Computed values

When the ligand transfer F* + Si(CH3)3(NMe2) → NMe2* + SiF(CH3)3, which hands NMe2 to a top Hf atom (originally bonded to 6 F) on (100) HfF4 (1.52 nm² cell) is calculated with r2SCAN+rVV10, the N-Hf distance at the transition state (a bond that the reaction forms) is 2.12 Å, the Si-F distance at the transition state (a bond that the reaction forms) is 1.88 Å, the Si-N distance at the transition state (a bond that the reaction breaks) is 2.41 Å, the F-Hf distance at the transition state (a bond that the reaction breaks) is 2.09 Å and the lower bound on the transition state's imaginary frequency is 158 cm-1.